Calculated properties

formula, symmetry, case, functional, remark, result, experiment
NbSi5SnW2, #8, -, PET-OMat-S (machine-learned potential), -, lowest q = 0 optical phonon frequency ν_opt (minus sign if imaginary) 113.1 cm^-1, -
CdO3Ti, #161, -, SevenNet-0+D3(BJ) (machine-learned potential), -, single-crystal elastic constant C44 42.98 GPa; Poisson's ratio from the Hill-averaged bulk and shear moduli 0.327; longitudinal sound velocity v_l (polycrystalline) 5.779 km s⁻¹; aggregate shear-wave velocity V_S 2.928 km s⁻¹; θ_D^el 433.0 K, "CdO3Ti (perovskite structure, Pnma): longitudinal speed of sound = 7.22 km/s (polycrystal, bulk density 6.331 g/cm3); CdO3Ti (perovskite, Pnma): transverse speed of sound = 3.99 km/s (isotropic aggregate)"
O2SnZn, #160, -, MACE-MPA-0 (machine-learned potential), without LO-TO splitting, highest-frequency Γ mode without LO–TO splitting 515 cm^-1, -
CaGeMg, #216, -, vdW-DF-cx, -, formation enthalpy -0.56 eV atom⁻¹, -
Pb3Se4Sn, #123, +1.6% uniaxial strain along [110], GFN1-xTB (tight binding), -, atomic volume 25.4 Å³/atom, -
ZnGeN2, R3m, -, PET-OMAD-S+D3(BJ) (machine-learned potential), -, incompressibility 167 GPa, -
BrMn2P, #156, -, rev-vdW-DF2, -, average band velocity magnitude at E_F 1.750 10⁵ m/s; maximum site-projected spin moment 3.477 μ_B, -
CoIr2RuSi8, #10, at 2.5 GPa, optB88-vdW, -, atomic volume 14.8 Å³/atom, -
GaIn2Se3, #12, -4.5% biaxial strain in the (001) plane, r²SCAN, -, calculated direct band gap 1.845 eV, -
Ta3W4, #146, -, PET-MAD-S 1.6 (machine-learned potential), -, atomic volume 16.7 Å³/atom, -
AlFeO6Sb2, #12, -, HSE, doubtful, magnetization M 0.19 μ_B/atom, -
CaFeF5, P21/c, -, PBE+U, -, maximum site-projected spin moment 4.430 μ_B, -
AlIn2P2Sb, #119, -0.75% biaxial strain in the (001) plane, GGA-PBE, -, strain perpendicular to the (001) plane 0.839 %, -
beta-Ge3N4, #176, started as P63, PET-MAD-S 1.6 (machine-learned potential), -, ΔE (vs. P63/m phase) 0.00 meV/atom, -
Pt3Se8Zr, #12, -1.5% uniaxial strain along [001], PBE+D3(BJ), -, longest Pt–neighbour distance in the first coordination sphere 2.597 angstrom; ⟨ε_⊥⟩ 0.631 %, -
CrCuOS, #6, -, GGA-PBE, doubtful, CBM effective mass 1.38 m₀, -
BaHf2O6Pb, #38, -, MACE-MPA-0+D3(BJ) (machine-learned potential), -, atomic volume 14.5 Å³/atom, -
ordered Ga0.5In0.5P0.5Sb0.5, #12, on the lattice of GaInAsSb, DFT-LDA, -, "near-Fermi-level density of states (DOS, window half-width ≈ 0.2 eV) 0.379 states/eV per atom; average band velocity magnitude at E_F 10.15 10⁵ m/s", -
CrMoN2, P4/mmm, -, MACE-MPA-0 (machine-learned potential), -, atomic volume 9.6 Å³/atom, -
ordered Ge0.375Si0.625, #15, -, PBE0, -, calculated direct band gap 1.949 eV, -
NaBiTi2O6, C2/m, +1% biaxial strain in the (100) plane, r²SCAN, -, a 10.71 angstrom; unit-cell parameter b 5.478 angstrom; length of lattice vector c 5.681 angstrom; density 4.551 g/cm3; nearest-neighbor distance averaged over all atoms 1.945 angstrom; d_min(Bi–first shell) 2.315 angstrom, "unstrained Na0.5Bi0.5TiO3 (alloy, rhombohedral perovskite, R3c): density = 6.01 g/cm³ (ceramic, X-ray density, powder XRD Rietveld)"
NiPtSi, #216, at 10 GPa, DFT-LDA, -, "near-Fermi-level density of states (DOS, window half-width ≈ 0.2 eV) 0.544 states/eV per atom; average band velocity magnitude at E_F 7.250 10⁵ m/s", -
PbS4Zn3, #156, -, DFT-LDA, -, calculated band gap 0.45 eV, -
zinc-blende SeZn, #216, -, HSE, -, calculated band gap 2.28 eV, band gap = 2.67 eV (zincblende)